Calculated properties

Be (P63/mmc) (-0.8% biaxial strain in the (0001) plane) was studied in DFT (PBE), where its density of states within about 0.2 eV of the Fermi level equals 0.052 states/eV per atom, its energy relative to the unstrained cell equals 1.239 meV/atom and its mean in-plane stress, positive in tension equals -3.248 GPa.
Within optB88-vdW, ordered Si0.5Sn0.5 (P63mc) (+1% biaxial strain in the (0001) plane) is found to have a volume of 29.0 Å³ per atom.